DFT results

Ca1 Pd2 Si2 (P4/nmm) by DFT (r2SCAN) => 450 nm reflectance 51 %, 550 nm reflectance 67 %, 633 nm reflectance 72 %, 650 nm reflectance 72 %